bare α-Al2O3(0001), ordered monolayer of the phosphonic acid C8H19O3P (R-PO(OH)2 → RPO3H* + H*, R = octyl, H* on a surface anion), 5.11 molecules per nm², 1 per cell
functional: r2SCAN+rVV10 on rev-vdW-DF2 geometries
remark: this kind of calculation missed its lab check; such changes were mostly too negative; protons moved, so the layer isn't quite the equation's product; includes a rearrangement of the surface
coating-induced vacuum level shift without band bending: -0.08 eV

amorphous Si3N4 with NH2 and NH surface densities of 4.3 and 4.3 nm⁻², respectively, F atom (in C4F5; bonded to C; F-C 1.37 Å; one of 3 alike) of reacted hexafluorobutadiene (split into C4F5 (on N) and F (on Si)), areal coverage of 0.86 per square nanometer
functional: r2SCAN on r2SCAN+rVV10 geometries
remark: one small patch, and a learned potential made the glass; the surface is metastable, as it has a lower form; other products may be lower; less sure, as electrons probably drifted into a level that the hole pulls down
Bader charge on F in the core-hole state, including the charge of the hole: 0.05 e
increase in the adsorbate's Bader electron population with the core hole (an overestimate of the charge transfer): 0.19

ordered PtCd0.5Zn0.5 in P4/mmm, No. 123, DFT-r2SCAN optimised crystal structure
functional: r2SCAN+SOC
average carrier speed at the Fermi level: 11.5 ×10⁵ m/s

OH-terminated α-cristobalite SiO2(101) bearing 4.9 single Si–OH groups per square nanometer, O atom (in C4H10AlO4; bonded to C and Al; accepting an H bond from O) of the adsorbed product of the step O-AlMe(OiPr)* + O3 → O-AlMe(OCMe2-OOOH)* (earlier: AlMe2(OiPr) monomer binds at O-H and loses Me as CH4), areal coverage of 0.61 per square nanometer
functional: r2SCAN ΔSCF on r2SCAN+rVV10 geometries
remark: its lab check passed, but had no case like this; the product may have lower forms
BE(O 1s) relative to E_vac of the surface prior to adsorption (single-line experimental calibration): 537.03 eV
E_B(O 1s) − E_B(substrate O 1s): -0.95 eV
initial-state contribution to the O 1s core-level shift relative to the substrate peak: -0.73 eV
final-state (screening) contribution to the O 1s binding energy shift from the substrate line: -0.22 eV

an isolated pair of neutral Xe and Pb atoms, lowest electronic state found, classical scattering by the repulsive part of the potential, by centre-of-mass energy
functional: scalar-relativistic PBE0
remark: not checked against measurements
cross section for momentum transfer at an energy of 100 eV: 6.47 Å²
cross section for momentum transfer at an energy of 300 eV: 4.13 Å²
cross section for momentum transfer at an energy of 1000 eV: 2.39 Å²
cross section for momentum transfer at an energy of 3000 eV: 1.32 Å²

anatase TiO2(001) without adsorbates, etch step CH3Cl(g) → CH3 (on 1 O) + Cl (on 1 Ti) (CH3Cl breaking its C-Cl bond), simulation cell with a 1.28 nm² cross-section parallel to the surface
functional: r2SCAN+rVV10
remark: not checked against measurements
adsorption energy before reaction (negative if bound): -0.62 eV
reaction energy from the separated reactants to the product: -1.49 eV

bare TiN(100), reaction RuO4 → RuO3* + O* (dissociative adsorption), 1.16 nm² cell
functional: RPBE//r2SCAN+rVV10
remark: not checked against measurements; other bonds change too
reaction energy relative to the separated reactants: -5.34 eV

Sn replacing Ga near the interface of an amorphous SiO2 layer on amorphous InGaZnO4, a-InGaZnO4 side of interface 1, d = 6.3 Å
functional: TASK
remark: one site in one model; shallow levels aren't counted
stable charge state q for any E_F in the a-InGaZnO4 gap: 1 e